InP, interstitial H atom; HSE06; maximum stable charge state 1 e; lowest stable defect charge state -1 e
beta-Ga2O3 (C2/m), Pt on Ga's site, octahedral Ga site, charge +1, no free-carrier scattering, averaged over directions; HSE06 (partly with r2SCAN force constants) + T-matrix and Boltzmann transport (remark: the same calculation in r2SCAN missed its lab check on dopants that give free carriers; the defect's scattering is probably a little low); defect density required to reduce the lattice thermal conductivity by 10% at 300 K 1.1e+20 cm^-3
perovskite-phase BaTiO3 with 1 gallium and 1 niobium co-substituted for titanium in every 8 formula units, lowest-energy configuration found, zero stress, space group Cm, pseudocubic axes with a ≤ b ≤ c; r2SCAN+rVV10 (remark: this method missed its lab check; the cell is polar, so this may be a frozen ferroelectric's response); soft-mode frequency along the a axis 121 cm-1; ω_soft (E ∥ b) 121 cm-1; soft-mode frequency ω_s in the c direction 175 cm-1; soft-mode share of the a-axis lattice permittivity 0.12; b-axis soft-mode contribution normalized to the b-axis ionic dielectric constant 0.12; fractional soft-mode contribution to ε_ion along c 0.24
gas-phase dissociation GeH(NMe2) → Ge(NMe2) + H; r2SCAN-D4//ωB97X-D3(BJ) (remark: not checked against measurements); bond dissociation energy (BDE) at 0 K 2.87 eV
CC(O)CCO on Mo(321); r2SCAN+rVV10//rev-vdW-DF2 (remark: the same calculation in rev-vdW-DF2 missed its lab check); ΔE_form with CH4, H2O and H2 gases as the energy reference 3.80 eV
gas-phase electron-impact dissociative ionization e + GeF2Cl2 → GeFCl2⁺ + F + 2e; r2SCAN-D4//ωB97X-D3(BJ) (remark: not checked against measurements); 0 K thermochemical limit for the reaction 14.06 eV
gas-phase reaction PH2(NEtMe) → PH2(NHMe) + C2H4; ωB97M(2)//PBE0-D3(BJ) (remark: not checked against measurements); ΔrH(298 K) 80.3 kJ mol⁻¹
gaseous CHF3, name: trifluoromethane; ωB97M-V without VV10//ωB97X-D3(BJ); dipole moment 1.62 D; orientationally averaged static electronic polarizability 2.80 Å3
amorphous Si3N4 with 4.3 NH2 and 4.3 NH per 100 Å² of surface, reaction N-H* + Ti(NMe2)4 → N-Ti(NMe2)3* + HNMe2 (Ti(NMe2)4 = tetrakis(dimethylamido)titanium), 1.16 nm² of surface per supercell; rev-vdW-DF2//r2SCAN+rVV10 (remark: r2SCAN+rVV10 missed its lab check on barriers; its edge-sharing tetrahedra may be unusually reactive; one patch of a glass that a learned potential made; the slab has a lower form); activation energy E_a referenced to the adsorbed state 0.55 eV; transition-state energy relative to the separated reactants -0.27 eV
model SiOCH: methylated a-SiO2, 2.8 Si-CH3 nm⁻², 1.4 OH nm⁻², RuO4 adsorbed on a full inhibitor layer of acetic acid (bound by AcOH + OH* → C2H3O2* + H2O; 0.7 per nm²), 1.45 nm² of surface per supercell; transition-state theory on r2SCAN+rVV10 (remark: not checked against measurements; one patch of a glass that a learned potential made; the slab may have a lower form; with estimated vibrations); Arrhenius activation energy of molecular desorption at 250 °C 0.50 eV; log10 of the pre-exponential factor for molecular desorption in s⁻¹ at 250 °C 15.4; log10 of the molecular desorption rate constant in s⁻¹ at 150 °C 9.5; log10 of the molecular desorption rate constant in s⁻¹ at 250 °C 10.6; log10 of the molecular desorption rate constant in s⁻¹ at 350 °C 11.4
reaction HF + GeH2F(GeH3) → GeHF2(GeH3) + H2 in aqueous solution, 1 M in pure H2O, no dissociation, no explicit solvent waters; DLPNO-CCSD(T)/CBS//B3LYP-D4 plus ωB97M-V/SMD solvation (remark: checked against only a few measurements; the continuum hydrates HF too weakly); Gibbs free energy of reaction at 25 °C -37.2 kJ mol⁻¹
gaseous SiF3(NiPr2), name: (diisopropylamino)trifluorosilane; binary-encounter-Bethe (BEB) theory on Hartree-Fock orbitals with an ωB97M-V threshold (remark: not checked against measurements); total electron impact ionisation cross-section at 70 eV 21.1 Å²; total electron impact ionisation cross-section at 100 eV 21.3 Å²; total electron impact ionisation cross-section at 200 eV 17.8 Å²; total electron impact ionisation cross-section at 500 eV 10.9 Å²; total electron impact ionisation cross-section at 1000 eV 6.70 Å²
Si(100) (2×1) reconstructed surface with every dimer atom capped by one H, reaction Si-H* + HfI4 → Si-HfI3* + HI, surface cell area 1.18 nm², p = 10 Pa; transition-state theory on HSE06-D3(BJ)//r2SCAN+rVV10 (remark: r2SCAN+rVV10 missed its lab check on sticking probabilities; with estimated vibrations); log10 k_fwd (k_fwd in s⁻¹, adsorbed reactant) at 250 °C -1.9
reaction BC* → B* + C* on Al/Ni-terminated NiAl(110); RPBE//rev-vdW-DF2 (remark: the saddle has no imaginary mode on a rigid slab); barrier height from the adsorbed reactant to the transition state 1.29 eV
V_O–F complex near the a-Al2O3/a-In3GaZn2O8 interface, 0.4 angstroms inside the Al2O3 (amorphous) from interface 2; r²SCAN (remark: one site in one model; shallow levels aren't counted; includes a wider rearrangement of the stack); stable charge state across the a-In3GaZn2O8 band gap 1 e
the aqueous cleavage of the Si-Si bond of Si(OSiH3)3-SiH3 (a cluster model of silicon under its native oxide) by OH⁻, 3 further explicit waters, etchant at 1 mol/L, associative path; r2SCAN-D4/SMD//B3LYP-D4 (remark: this method missed its lab check; in ωB97M-V/SMD it lies below a neighboring minimum, so is no barrier from that side); free energy of the H-transfer transition state TS3 relative to the isolated reactants at 25 °C -21.8 kJ mol⁻¹